Simulation summary

Q: What does r2SCAN meta-GGA give for CoGe2 in C2/m (+2% biaxial strain in the (001) plane)?
A: The cell parameter a is 8.483 angstrom, the b-axis lattice constant is 3.464 angstrom, the length of lattice vector c is 6.943 angstrom, the volumetric mass density is 7.757 g/cm3, the average nearest-neighbor distance is 2.417 angstrom and the minimum distance from Co to its nearest neighbors is 2.380 angstrom.
Measurements on unstrained CoGe2 (face-centered orthorhombic) find a density of 7.5 g/cm³.

Task: estimate the r2SCAN meta-GGA result for monoclinic TiSiGe in P2/c, no. 13.
Answer: cell parameter a 4.875 angstrom, b-axis lattice constant 8.651 angstrom, length of lattice vector c 4.871 angstrom, volumetric mass density 5.520 g/cm3, average nearest-neighbor distance 2.542 angstrom and lattice parameter β (conventional cell) 119.5 °

Q: What does r2SCAN meta-GGA give for monoclinic CaRu2S5O in Cm, no. 8 (+1% [100] uniaxial strain)?
A: The cell parameter a is 6.374 angstrom, the b-axis lattice constant is 10.56 angstrom, the length of lattice vector c is 4.479 angstrom, the volumetric mass density is 4.614 g/cm3, the average nearest-neighbor distance is 2.148 angstrom and the minimum distance from Ca to its nearest neighbors is 2.231 angstrom.

Task: estimate the r²SCAN+D3(BJ) result for trigonal Zr3S2Te4 in P3m1, no. 156.
Answer: cell parameter a 3.872 angstrom, length of lattice vector c 19.47 angstrom, volumetric mass density 5.571 g/cm3 and average nearest-neighbor distance 2.752 angstrom